Relaxed structures from a DFT study of Zn substituting for Si at the (131) twin boundary in C54 TiSi2

They can include metastable forms and reference structures, such as a clean host or a free molecule. Learned potentials proposed many of the starting structures, and made any amorphous part.

A periodic cell (Si95Ti48Zn), relaxed in r2SCAN with the first 24 atoms held:
144
Lattice="6.2638 7.4844 0 -3.5063 7.4844 0 0 0 27.4326" pbc="T T T"
Ti 1.402 2.964 0.413
Si 0.336 5.353 0.404
Si -0.906 8.06 0.448
Si 3.979 8.061 0.448
Ti 2.78 10.448 0.413
Si 1.715 12.837 0.404
Si 0.205 0.773 0.925
Si 1.583 8.257 0.925
Ti -2.142 5.871 0.962
Ti 2.743 5.87 0.962
Si -1.057 3.393 1.124
Si 0.322 10.877 1.124
Si 1.327 4.375 25.55
Ti 0.109 6.912 25.626
Ti 4.994 6.912 25.626
Si 2.706 11.86 25.55
Si -0.995 9.371 25.68
Si 3.89 9.371 25.68
Si -2.344 6.435 25.895
Si 2.541 6.435 25.895
Si 0.037 1.687 26.008
Si 1.417 9.171 26.008
Ti -1.098 4.062 26.09
Ti 0.281 11.545 26.09
Ti 0.248 6.969 2.622
Ti 5.133 6.969 2.622
Si 1.448 4.497 2.73
Si -0.927 9.427 2.666
Si 3.958 9.428 2.666
Si 2.828 11.982 2.73
Ti 0.146 2.371 3.231
Si -1.001 4.828 3.229
Si 3.884 4.828 3.229
Ti 1.524 9.855 3.231
Si -2.2 7.363 3.293
Si 2.685 7.362 3.293
Ti 2.597 3.511 4.987
Si 1.42 5.987 4.964
Si 0.267 8.516 5.01
Si 5.152 8.514 5.008
Ti 3.977 10.997 4.988
Si 2.799 13.472 4.964
Ti -1.023 6.378 5.536
Ti 3.861 6.377 5.534
Si -2.18 8.85 5.506
Si 2.706 8.849 5.502
Si 0.156 3.896 5.568
Si 1.535 11.381 5.565
Si -1.12 2.492 7.214
Si 0.259 9.976 7.21
Si -2.285 5.033 7.295
Si 2.6 5.029 7.293
Ti -3.449 7.506 7.263
Ti 1.436 7.506 7.259
Ti 1.32 2.888 7.827
Si 0.156 5.375 7.802
Ti 2.699 10.377 7.821
Si 1.532 12.859 7.796
Si -1.008 7.897 7.867
Si 3.874 7.897 7.861
Ti -1.117 4.02 9.526
Si -2.279 6.5 9.533
Si 2.598 6.496 9.522
Ti 0.26 11.515 9.531
Si 0.036 1.536 9.561
Si 1.417 9.018 9.554
Si 1.322 4.402 10.123
Ti 5.042 6.879 10.135
Si -1.033 9.377 10.056
Si 3.858 9.381 10.062
Si 2.708 11.887 10.122
Ti 0.157 6.881 10.154
Si 1.435 10.564 11.824
Si 0.045 3.069 11.855
Si 3.769 5.562 11.917
Ti -2.241 8.051 11.903
Ti 2.621 8.052 11.853
Si -1.123 5.584 11.961
Si 0.207 8.522 12.194
Si 5.073 8.48 12.215
Si 1.362 5.797 12.329
Si 2.722 13.28 12.31
Ti 2.478 3.414 12.372
Ti 3.852 10.902 12.376
Si 1.063 2.128 14.126
Ti -0.017 4.512 14.136
Zn 3.614 6.91 14.107
Si 2.456 9.558 14.133
Ti 1.396 11.938 14.119
Si -1.245 6.909 14.166
Si 1.137 6.72 14.657
Ti 0.016 9.106 14.688
Ti 4.942 9.13 14.686
Si 2.524 14.174 14.663
Si 2.454 4.106 14.827
Si 3.824 11.572 14.844
Ti -2.383 8.002 16.34
Si -1.198 5.546 16.383
Si 3.703 5.561 16.352
Ti 2.486 8.014 16.375
Si 1.311 10.477 16.45
Si -0.061 2.998 16.458
Ti 1.243 5.126 16.939
Si 0.059 7.616 17.022
Si 4.946 7.611 16.981
Si -1.124 10.143 16.951
Si 3.763 10.143 16.954
Ti 2.618 12.594 16.957
Si -0.041 1.493 18.679
Ti -1.216 3.974 18.711
Si -2.393 6.456 18.729
Si 2.498 6.461 18.719
Si 1.336 8.988 18.687
Ti 0.162 11.466 18.703
Si 0.058 6.121 19.226
Si 4.943 6.124 19.224
Si 1.227 3.589 19.283
Ti -1.104 8.592 19.26
Ti 3.782 8.596 19.252
Si 2.602 11.075 19.286
Si 2.503 4.992 20.93
Si 3.88 12.478 20.931
Ti 1.324 7.464 20.984
Ti 6.209 7.463 20.985
Si 0.161 9.938 21.017
Si 5.046 9.937 21.014
Si 1.229 2.109 21.517
Ti 0.063 4.594 21.548
Si 2.609 9.593 21.518
Ti 1.441 12.079 21.548
Si -1.116 7.072 21.582
Si 3.768 7.071 21.58
Ti 2.502 3.462 23.243
Si 0.155 8.466 23.247
Si 5.04 8.464 23.247
Ti 3.881 10.945 23.244
Si 1.351 5.948 23.276
Si 2.73 13.432 23.276
Si 0.057 3.073 23.836
Si -1.082 5.589 23.774
Si 3.803 5.591 23.772
Si 1.435 10.559 23.837
Ti -2.281 8.087 23.867
Ti 2.604 8.087 23.867

A periodic cell (Si95Ti48Zn), relaxed in r2SCAN with the first 24 atoms held:
144
Lattice="6.2638 7.4844 0 -3.5063 7.4844 0 0 0 27.4326" pbc="T T T"
Ti 1.402 2.964 0.413
Si 0.336 5.353 0.404
Si -0.906 8.06 0.448
Si 3.979 8.061 0.448
Ti 2.78 10.448 0.413
Si 1.715 12.837 0.404
Si 0.205 0.773 0.925
Si 1.583 8.257 0.925
Ti -2.142 5.871 0.962
Ti 2.743 5.87 0.962
Si -1.057 3.393 1.124
Si 0.322 10.877 1.124
Si 1.327 4.375 25.55
Ti 0.109 6.912 25.626
Ti 4.994 6.912 25.626
Si 2.706 11.86 25.55
Si -0.995 9.371 25.68
Si 3.89 9.371 25.68
Si -2.344 6.435 25.895
Si 2.541 6.435 25.895
Si 0.037 1.687 26.008
Si 1.417 9.171 26.008
Ti -1.098 4.062 26.09
Ti 0.281 11.545 26.09
Ti 0.242 6.967 2.624
Ti 5.127 6.966 2.623
Si 1.444 4.494 2.732
Si -0.931 9.424 2.667
Si 3.952 9.424 2.665
Si 2.822 11.977 2.729
Ti 0.139 2.366 3.235
Si -1.008 4.822 3.232
Si 3.878 4.823 3.236
Ti 1.518 9.85 3.237
Si -2.207 7.359 3.299
Si 2.678 7.358 3.301
Ti 2.586 3.502 4.992
Si 1.407 5.979 4.97
Si 0.254 8.509 5.018
Si 5.138 8.508 5.012
Ti 3.963 10.985 4.987
Si 2.784 13.459 4.967
Ti -1.039 6.367 5.539
Ti 3.849 6.368 5.546
Si -2.193 8.84 5.512
Si 2.69 8.84 5.518
Si 0.141 3.883 5.566
Si 1.522 11.367 5.579
Si -1.14 2.486 7.217
Si 0.239 9.961 7.225
Si -2.309 5.017 7.294
Si 2.579 5.015 7.3
Ti -3.472 7.493 7.263
Ti 1.415 7.495 7.28
Ti 1.304 2.874 7.841
Si 0.134 5.352 7.784
Si 1.511 12.845 7.814
Si -1.033 7.894 7.883
Si 3.858 7.89 7.877
Ti 2.673 10.359 7.857
Ti -1.133 4.021 9.532
Si -2.317 6.483 9.529
Si 2.591 6.484 9.529
Si 0.022 1.517 9.572
Ti 0.24 11.478 9.551
Si 1.394 9.001 9.651
Si 1.308 4.388 10.128
Ti 0.132 6.82 10.076
Si -1.056 9.334 10.108
Si 3.831 9.369 10.06
Si 2.684 11.874 10.147
Ti 5.017 6.868 10.152
Si 0.04 3.094 11.861
Ti -2.338 8.036 11.934
Ti 2.676 8.049 11.94
Si 1.411 10.52 11.92
Si -1.142 5.633 11.965
Si 3.747 5.592 11.971
Zn 0.158 8.397 12.197
Si 5.061 8.525 12.157
Si 1.318 5.823 12.253
Si 2.699 13.263 12.279
Ti 2.455 3.454 12.386
Ti 3.856 10.923 12.375
Si 1.099 2.141 14.133
Ti -0.004 4.543 14.125
Si 2.466 9.63 14.131
Ti 1.374 12.024 14.145
Si 3.704 6.928 14.175
Si -1.183 6.957 14.163
Si 1.213 6.79 14.547
Si 2.594 14.238 14.592
Ti 4.946 9.128 14.653
Ti 0.062 9.165 14.678
Si 2.447 4.146 14.835
Si 3.837 11.61 14.83
Ti -2.349 8.026 16.341
Ti 2.534 8.022 16.34
Si -0.043 3.017 16.438
Si -1.175 5.571 16.363
Si 3.71 5.565 16.387
Si 1.336 10.498 16.46
Ti 1.256 5.145 16.94
Si -1.1 10.17 16.941
Si 3.788 10.162 16.936
Ti 2.64 12.626 16.939
Si 0.099 7.633 16.995
Si 4.984 7.631 17.001
Si -0.021 1.516 18.675
Ti -1.2 3.991 18.701
Si -2.372 6.475 18.719
Si 2.511 6.473 18.724
Si 1.357 8.997 18.678
Ti 0.179 11.475 18.709
Si 0.073 6.137 19.214
Si 4.959 6.137 19.216
Ti -1.084 8.611 19.246
Ti 3.802 8.609 19.244
Si 1.241 3.604 19.281
Si 2.623 11.088 19.279
Si 2.515 5.005 20.928
Si 3.894 12.488 20.927
Ti 1.335 7.473 20.982
Ti 6.221 7.474 20.98
Si 0.175 9.947 21.012
Si 5.059 9.948 21.01
Si 1.242 2.119 21.509
Ti 0.075 4.606 21.542
Si 2.621 9.602 21.51
Ti 1.454 12.089 21.542
Si -1.105 7.081 21.576
Si 3.78 7.082 21.577
Ti 2.509 3.466 23.242
Si 0.162 8.47 23.245
Si 5.047 8.471 23.244
Ti 3.887 10.951 23.241
Si 1.357 5.955 23.275
Si 2.736 13.439 23.273
Si 0.063 3.078 23.833
Si -1.076 5.595 23.77
Si 3.809 5.594 23.77
Si 1.442 10.562 23.833
Ti -2.275 8.092 23.864
Ti 2.61 8.091 23.864

A periodic cell (Si95Ti48Zn), relaxed in r2SCAN with the first 24 atoms held:
144
Lattice="6.2638 7.4844 0 -3.5063 7.4844 0 0 0 27.4326" pbc="T T T"
Ti 1.402 2.964 0.413
Si 0.336 5.353 0.404
Si -0.906 8.06 0.448
Si 3.979 8.061 0.448
Ti 2.78 10.448 0.413
Si 1.715 12.837 0.404
Si 0.205 0.773 0.925
Si 1.583 8.257 0.925
Ti -2.142 5.871 0.962
Ti 2.743 5.87 0.962
Si -1.057 3.393 1.124
Si 0.322 10.877 1.124
Si 1.327 4.375 25.55
Ti 0.109 6.912 25.626
Ti 4.994 6.912 25.626
Si 2.706 11.86 25.55
Si -0.995 9.371 25.68
Si 3.89 9.371 25.68
Si -2.344 6.435 25.895
Si 2.541 6.435 25.895
Si 0.037 1.687 26.008
Si 1.417 9.171 26.008
Ti -1.098 4.062 26.09
Ti 0.281 11.545 26.09
Ti 0.258 6.973 2.621
Ti 5.143 6.974 2.622
Si 1.458 4.502 2.731
Si -0.916 9.432 2.667
Si 3.968 9.432 2.667
Si 2.837 11.986 2.729
Ti 0.157 2.377 3.223
Si -0.989 4.833 3.223
Si 3.897 4.834 3.222
Ti 1.536 9.862 3.224
Si -2.189 7.369 3.287
Si 2.695 7.369 3.287
Ti 2.619 3.525 4.983
Si 1.442 5.998 4.96
Si 0.288 8.526 5.003
Si 5.174 8.526 5.003
Ti 3.997 11.008 4.985
Si 2.821 13.485 4.961
Ti -1.001 6.391 5.524
Ti 3.884 6.392 5.523
Si -2.156 8.865 5.494
Si 2.729 8.862 5.495
Si 0.178 3.91 5.559
Si 1.556 11.394 5.556
Si -1.085 2.505 7.206
Si 0.291 9.992 7.201
Si -2.251 5.052 7.285
Si 2.636 5.051 7.285
Ti -3.418 7.524 7.25
Ti 1.467 7.524 7.253
Ti 1.358 2.912 7.812
Si 0.195 5.397 7.785
Ti 2.734 10.395 7.806
Si 1.566 12.883 7.788
Si -0.979 7.916 7.85
Si 3.905 7.905 7.855
Si 0.089 1.563 9.54
Ti -1.068 4.059 9.512
Si -2.248 6.529 9.518
Si 1.463 9.039 9.536
Ti 0.301 11.523 9.505
Si 2.64 6.525 9.562
Si 3.915 9.419 10.027
Si 1.381 4.441 10.123
Ti 0.18 6.912 10.113
Ti 5.086 6.914 10.148
Si -0.976 9.399 10.051
Si 2.747 11.917 10.11
Si 0.099 3.191 11.817
Ti 2.778 8.109 11.842
Si 1.472 10.587 11.783
Si 3.778 5.578 11.919
Ti -2.151 8.067 11.875
Si -1.098 5.586 11.964
Si 0.333 8.485 12.224
Si 5.205 8.585 12.198
Si 2.742 13.294 12.305
Ti 2.542 3.351 12.375
Zn 1.381 5.86 12.395
Ti 3.882 10.9 12.373
Si 0.985 2.083 14.088
Si 3.57 6.909 14.12
Si 2.361 9.542 14.072
Ti 1.332 11.975 14.116
Ti -0.088 4.471 14.171
Si -1.254 6.883 14.153
Ti -0.048 9.08 14.713
Ti 4.838 9.078 14.711
Si 2.491 14.176 14.667
Si 2.374 4.087 14.822
Si 1.117 6.648 14.766
Si 3.759 11.527 14.856
Ti -2.417 7.98 16.349
Si -1.243 5.516 16.383
Si 3.637 5.524 16.365
Ti 2.47 7.987 16.373
Si -0.112 2.961 16.464
Si 1.267 10.454 16.451
Ti 1.192 5.088 16.98
Si 0.029 7.586 17.033
Si 4.916 7.585 17.022
Si -1.165 10.126 16.951
Si 3.72 10.125 16.965
Ti 2.567 12.585 16.954
Si -0.072 1.483 18.689
Ti -1.249 3.957 18.716
Si -2.425 6.44 18.731
Si 2.462 6.439 18.737
Si 1.305 8.972 18.693
Ti 0.127 11.444 18.71
Si 0.023 6.106 19.237
Si 4.911 6.106 19.23
Si 1.193 3.573 19.297
Ti -1.134 8.579 19.267
Ti 3.751 8.578 19.265
Si 2.57 11.061 19.294
Si 2.48 4.981 20.935
Si 3.86 12.467 20.933
Ti 6.189 7.45 20.988
Ti 1.304 7.453 20.988
Si 0.141 9.926 21.018
Si 5.026 9.923 21.018
Si 1.211 2.097 21.526
Si 2.589 9.584 21.524
Ti 0.042 4.581 21.558
Si -1.136 7.06 21.591
Si 3.749 7.061 21.59
Ti 1.421 12.068 21.556
Ti 2.492 3.454 23.247
Si 0.145 8.458 23.25
Si 5.03 8.458 23.249
Ti 3.871 10.94 23.246
Si 1.34 5.942 23.278
Si 2.718 13.427 23.279
Si 0.047 3.069 23.841
Si -1.091 5.586 23.777
Si 3.795 5.586 23.777
Si 1.426 10.553 23.841
Ti -2.291 8.083 23.871
Ti 2.594 8.083 23.871

A periodic cell (Si95Ti48Zn), relaxed in r2SCAN with the first 24 atoms held:
144
Lattice="6.2638 7.4844 0 -3.5063 7.4844 0 0 0 27.4326" pbc="T T T"
Ti 1.402 2.964 0.413
Si 0.336 5.353 0.404
Si -0.906 8.06 0.448
Si 3.979 8.061 0.448
Ti 2.78 10.448 0.413
Si 1.715 12.837 0.404
Si 0.205 0.773 0.925
Si 1.583 8.257 0.925
Ti -2.142 5.871 0.962
Ti 2.743 5.87 0.962
Si -1.057 3.393 1.124
Si 0.322 10.877 1.124
Si 1.327 4.375 25.55
Ti 0.109 6.912 25.626
Ti 4.994 6.912 25.626
Si 2.706 11.86 25.55
Si -0.995 9.371 25.68
Si 3.89 9.371 25.68
Si -2.344 6.435 25.895
Si 2.541 6.435 25.895
Si 0.037 1.687 26.008
Si 1.417 9.171 26.008
Ti -1.098 4.062 26.09
Ti 0.281 11.545 26.09
Ti 0.241 6.964 2.622
Ti 5.126 6.965 2.622
Si 1.443 4.492 2.729
Si -0.933 9.422 2.664
Si 3.952 9.422 2.664
Si 2.822 11.976 2.729
Ti 0.138 2.364 3.236
Si -1.009 4.821 3.235
Si 3.877 4.82 3.233
Ti 1.517 9.848 3.236
Si -2.207 7.356 3.299
Si 2.677 7.356 3.297
Ti 2.583 3.499 4.988
Si 1.404 5.973 4.966
Si 0.252 8.503 5.011
Si 5.139 8.502 5.013
Ti 3.963 10.983 4.991
Si 2.784 13.459 4.967
Ti -1.04 6.364 5.545
Ti 3.845 6.362 5.539
Si -2.196 8.836 5.514
Si 2.689 8.833 5.507
Si 0.142 3.881 5.576
Si 1.519 11.365 5.571
Si -1.142 2.472 7.217
Si 0.233 9.956 7.214
Si -2.307 5.009 7.299
Si 2.577 5.012 7.296
Ti -3.47 7.487 7.27
Ti 1.413 7.487 7.266
Ti 1.295 2.871 7.848
Si 0.13 5.354 7.811
Ti 2.674 10.351 7.831
Si 1.509 12.835 7.8
Si -1.031 7.879 7.879
Si 3.852 7.877 7.869
Ti -1.142 3.993 9.541
Si -2.306 6.477 9.539
Si 2.571 6.471 9.529
Ti 0.231 11.479 9.528
Si 0.005 1.507 9.577
Si 1.382 8.993 9.562
Si 1.3 4.379 10.139
Ti 5.009 6.85 10.131
Si -1.071 9.346 10.082
Si 3.816 9.346 10.057
Si 2.675 11.867 10.12
Ti 0.127 6.855 10.154
Si 1.4 10.553 11.844
Si 0.027 3.05 11.896
Ti 2.597 8.036 11.913
Si -1.153 5.579 11.981
Si 3.724 5.591 11.956
Ti -2.28 8.02 11.961
Si 0.169 8.493 12.199
Si 5.044 8.461 12.176
Si 2.68 13.236 12.249
Si 1.314 5.772 12.28
Ti 2.459 3.408 12.394
Ti 3.831 10.887 12.364
Ti -0.016 4.524 14.141
Si 2.428 9.64 14.133
Ti 1.311 11.983 14.104
Si 1.073 2.133 14.186
Si -1.152 6.913 14.186
Si 3.704 6.922 14.163
Zn 2.642 14.266 14.51
Si 1.23 6.736 14.604
Ti 4.892 9.192 14.632
Ti 0.044 9.124 14.694
Si 2.428 4.13 14.842
Si 3.776 11.682 14.808
Ti 2.533 8.031 16.339
Si -1.19 5.58 16.367
Si 3.711 5.571 16.364
Ti -2.309 8.054 16.371
Si -0.054 3.012 16.455
Si 1.326 10.504 16.453
Si 5.007 7.628 16.914
Si 3.78 10.174 16.927
Ti 1.251 5.14 16.951
Si 0.111 7.63 17.012
Si -1.1 10.178 16.967
Ti 2.632 12.618 16.96
Si -0.023 1.51 18.66
Ti -1.203 3.995 18.704
Si -2.374 6.481 18.72
Si 2.516 6.481 18.72
Si 1.358 9.003 18.686
Ti 0.185 11.487 18.711
Si 0.074 6.138 19.22
Si 4.962 6.147 19.213
Ti -1.085 8.614 19.248
Ti 3.803 8.616 19.239
Si 1.242 3.603 19.287
Si 2.625 11.089 19.282
Si 2.515 5.01 20.927
Si 3.895 12.492 20.929
Ti 1.337 7.476 20.985
Ti 6.221 7.478 20.981
Si 0.175 9.95 21.015
Si 5.059 9.95 21.009
Si 1.241 2.122 21.51
Ti 0.075 4.606 21.545
Si 2.622 9.605 21.509
Ti 1.454 12.094 21.541
Si -1.105 7.084 21.577
Si 3.781 7.085 21.574
Ti 2.509 3.468 23.244
Si 0.162 8.473 23.245
Si 5.047 8.473 23.244
Ti 3.887 10.953 23.241
Si 1.358 5.956 23.275
Si 2.736 13.44 23.275
Si 0.062 3.079 23.834
Si -1.076 5.596 23.771
Si 3.809 5.597 23.769
Si 1.442 10.564 23.833
Ti -2.275 8.093 23.865
Ti 2.61 8.092 23.865

A periodic cell (Si95Ti48Zn), relaxed in r2SCAN with the first 24 atoms held:
144
Lattice="6.2638 7.4844 0 -3.5063 7.4844 0 0 0 27.4326" pbc="T T T"
Ti 1.402 2.964 0.413
Si 0.336 5.353 0.404
Si -0.906 8.06 0.448
Si 3.979 8.061 0.448
Ti 2.78 10.448 0.413
Si 1.715 12.837 0.404
Si 0.205 0.773 0.925
Si 1.583 8.257 0.925
Ti -2.142 5.871 0.962
Ti 2.743 5.87 0.962
Si -1.057 3.393 1.124
Si 0.322 10.877 1.124
Si 1.327 4.375 25.55
Ti 0.109 6.912 25.626
Ti 4.994 6.912 25.626
Si 2.706 11.86 25.55
Si -0.995 9.371 25.68
Si 3.89 9.371 25.68
Si -2.344 6.435 25.895
Si 2.541 6.435 25.895
Si 0.037 1.687 26.008
Si 1.417 9.171 26.008
Ti -1.098 4.062 26.09
Ti 0.281 11.545 26.09
Ti 0.244 6.968 2.622
Ti 5.129 6.968 2.622
Si 1.446 4.496 2.73
Si -0.93 9.426 2.665
Si 3.955 9.426 2.665
Si 2.824 11.981 2.729
Ti 0.142 2.369 3.232
Si -1.005 4.825 3.229
Si 3.88 4.825 3.231
Ti 1.521 9.854 3.233
Si -2.204 7.361 3.295
Si 2.681 7.362 3.295
Ti 2.591 3.508 4.988
Si 1.413 5.984 4.965
Si 0.259 8.512 5.01
Si 5.144 8.512 5.009
Ti 3.969 10.993 4.986
Si 2.791 13.468 4.964
Ti -1.032 6.373 5.535
Ti 3.853 6.375 5.539
Si -2.188 8.845 5.504
Si 2.697 8.847 5.507
Si 0.148 3.892 5.566
Si 1.527 11.377 5.569
Si -1.134 2.487 7.21
Si 0.248 9.971 7.21
Si -2.298 5.026 7.292
Si 2.588 5.027 7.296
Ti -3.461 7.501 7.263
Ti 1.425 7.501 7.264
Ti 1.307 2.885 7.827
Si 0.14 5.369 7.795
Ti 2.686 10.37 7.836
Si 1.521 12.854 7.802
Si -1.021 7.892 7.861
Si 3.865 7.895 7.87
Ti -1.132 4.015 9.524
Si -2.295 6.494 9.525
Si 2.593 6.496 9.531
Ti 0.249 11.498 9.528
Si 0.015 1.53 9.556
Si 1.396 9.01 9.565
Si -1.059 9.37 10.047
Si 1.312 4.401 10.12
Ti 0.141 6.865 10.133
Ti 5.03 6.876 10.142
Si 3.829 9.369 10.067
Si 2.692 11.884 10.124
Si 0.038 3.087 11.84
Ti -2.251 8.049 11.905
Ti 2.628 8.056 11.935
Si 1.423 10.573 11.857
Si -1.137 5.585 11.955
Si 3.747 5.601 11.964
Si 0.191 8.504 12.134
Si 5.081 8.509 12.189
Si 1.333 5.788 12.284
Si 2.719 13.28 12.281
Ti 2.465 3.422 12.364
Ti 3.847 10.899 12.393
Si 1.045 2.126 14.122
Ti -0.017 4.516 14.128
Ti 1.366 12.032 14.086
Si -1.223 6.889 14.156
Si 3.682 6.899 14.169
Si 2.424 9.632 14.184
Si 1.179 6.714 14.614
Ti -0.01 9.076 14.595
Si 2.567 14.198 14.636
Ti 4.913 9.101 14.676
Si 2.465 4.072 14.844
Si 3.807 11.596 14.859
Ti -2.368 7.995 16.341
Ti 2.553 7.951 16.332
Si 3.735 5.482 16.387
Si -1.168 5.55 16.397
Zn 1.322 10.487 16.404
Si -0.054 2.99 16.453
Ti 1.255 5.129 16.938
Si -1.113 10.131 16.933
Si 4.979 7.6 17.01
Si 0.098 7.662 16.971
Si 3.786 10.137 16.957
Ti 2.673 12.645 16.969
Si 1.358 8.999 18.647
Si -0.027 1.502 18.68
Ti -1.202 3.984 18.71
Si -2.367 6.478 18.735
Si 2.507 6.466 18.717
Ti 0.156 11.471 18.733
Si 0.072 6.132 19.223
Si 4.956 6.126 19.224
Ti -1.081 8.609 19.25
Si 2.609 11.08 19.241
Si 1.232 3.598 19.278
Ti 3.795 8.598 19.251
Si 2.506 5 20.937
Si 3.884 12.474 20.927
Ti 1.333 7.466 20.986
Ti 6.217 7.468 20.989
Si 0.177 9.938 21.013
Si 5.056 9.941 21.011
Si 1.24 2.113 21.515
Ti 0.069 4.6 21.546
Si 2.619 9.596 21.513
Ti 1.447 12.083 21.543
Si -1.108 7.073 21.579
Si 3.776 7.076 21.581
Ti 2.507 3.463 23.244
Si 0.158 8.469 23.244
Si 5.044 8.467 23.248
Ti 3.885 10.947 23.244
Si 1.354 5.95 23.28
Si 2.733 13.434 23.275
Si 0.061 3.075 23.834
Si -1.08 5.592 23.773
Si 3.805 5.592 23.772
Si 1.439 10.56 23.835
Ti -2.278 8.088 23.866
Ti 2.607 8.089 23.866

A periodic cell (Si95Ti48Zn), relaxed in r2SCAN with the first 24 atoms held:
144
Lattice="6.2638 7.4844 0 -3.5063 7.4844 0 0 0 27.4326" pbc="T T T"
Ti 1.402 2.964 0.413
Si 0.336 5.353 0.404
Si -0.906 8.06 0.448
Si 3.979 8.061 0.448
Ti 2.78 10.448 0.413
Si 1.715 12.837 0.404
Si 0.205 0.773 0.925
Si 1.583 8.257 0.925
Ti -2.142 5.871 0.962
Ti 2.743 5.87 0.962
Si -1.057 3.393 1.124
Si 0.322 10.877 1.124
Si 1.327 4.375 25.55
Ti 0.109 6.912 25.626
Ti 4.994 6.912 25.626
Si 2.706 11.86 25.55
Si -0.995 9.371 25.68
Si 3.89 9.371 25.68
Si -2.344 6.435 25.895
Si 2.541 6.435 25.895
Si 0.037 1.687 26.008
Si 1.417 9.171 26.008
Ti -1.098 4.062 26.09
Ti 0.281 11.545 26.09
Ti 0.244 6.969 2.625
Ti 5.129 6.968 2.622
Si 1.446 4.496 2.733
Si -0.929 9.427 2.668
Si 3.955 9.426 2.665
Si 2.825 11.979 2.73
Ti 0.141 2.368 3.235
Si -1.005 4.825 3.232
Si 3.88 4.825 3.235
Ti 1.521 9.852 3.236
Si -2.205 7.361 3.296
Si 2.681 7.361 3.3
Ti 2.591 3.507 4.993
Si 1.412 5.983 4.969
Si 0.259 8.512 5.017
Si 5.144 8.511 5.013
Ti 3.967 10.99 4.989
Si 2.789 13.465 4.966
Ti -1.033 6.371 5.537
Ti 3.853 6.373 5.546
Si -2.188 8.843 5.508
Si 2.696 8.844 5.514
Si 0.147 3.889 5.57
Si 1.526 11.374 5.577
Si -1.137 2.484 7.218
Si 0.247 9.965 7.22
Si -2.302 5.021 7.294
Si 2.584 5.026 7.299
Ti -3.462 7.498 7.263
Ti 1.425 7.499 7.275
Ti 1.307 2.882 7.836
Si 0.137 5.368 7.796
Si 1.52 12.855 7.817
Si -1.024 7.889 7.871
Si 3.865 7.891 7.88
Ti 2.682 10.363 7.852
Ti -1.127 4.011 9.525
Si -2.301 6.483 9.531
Si 2.595 6.494 9.545
Ti 0.244 11.498 9.534
Si 0.008 1.516 9.556
Si 1.401 9.018 9.618
Si 1.312 4.394 10.124
Ti 0.142 6.861 10.135
Si -1.063 9.375 10.071
Si 3.812 9.381 10.112
Si 2.705 11.884 10.141
Ti 5.025 6.867 10.166
Si 0.039 3.084 11.838
Ti -2.269 8.033 11.911
Zn 1.425 10.56 11.901
Si 3.772 5.522 11.969
Si -1.131 5.596 11.954
Ti 2.645 7.993 11.967
Si 0.166 8.492 12.13
Si 5.083 8.513 12.197
Si 1.337 5.77 12.277
Si 2.711 13.238 12.291
Ti 2.409 3.403 12.395
Ti 3.911 10.911 12.389
Si 1.047 2.119 14.136
Ti -0.013 4.529 14.125
Si 2.461 9.674 14.116
Si -1.204 6.928 14.157
Si 3.706 6.896 14.177
Ti 1.375 12.045 14.191
Si 1.197 6.757 14.561
Ti 0.041 9.138 14.619
Si 2.59 14.222 14.629
Ti 4.914 9.113 14.688
Si 2.446 4.121 14.833
Si 3.837 11.609 14.844
Ti 2.524 8.026 16.31
Si -0.056 3.004 16.447
Si -1.184 5.564 16.381
Si 3.696 5.561 16.388
Ti -2.36 8.015 16.35
Si 1.318 10.487 16.452
Ti 1.246 5.133 16.939
Si -1.111 10.157 16.934
Si 3.772 10.157 16.949
Ti 2.625 12.618 16.948
Si 0.094 7.631 16.983
Si 4.971 7.624 17.012
Si -0.03 1.509 18.681
Ti -1.206 3.985 18.706
Si -2.382 6.468 18.727
Si 2.502 6.469 18.72
Si 1.353 8.992 18.672
Ti 0.17 11.466 18.702
Si 0.066 6.133 19.213
Si 4.947 6.131 19.22
Ti -1.088 8.605 19.242
Si 1.236 3.598 19.279
Ti 3.794 8.604 19.252
Si 2.614 11.081 19.284
Si 2.511 5.001 20.924
Si 3.888 12.485 20.93
Ti 1.331 7.47 20.98
Ti 6.215 7.469 20.982
Si 0.169 9.943 21.009
Si 5.055 9.944 21.012
Si 1.237 2.114 21.51
Ti 0.071 4.603 21.54
Si 2.616 9.599 21.512
Ti 1.449 12.084 21.545
Si -1.109 7.079 21.577
Si 3.775 7.078 21.58
Ti 2.506 3.465 23.24
Si 0.16 8.469 23.244
Si 5.045 8.469 23.245
Ti 3.885 10.949 23.242
Si 1.355 5.953 23.273
Si 2.734 13.436 23.275
Si 0.061 3.077 23.834
Si -1.077 5.593 23.77
Si 3.807 5.593 23.771
Si 1.439 10.561 23.835
Ti -2.277 8.09 23.865
Ti 2.608 8.09 23.865
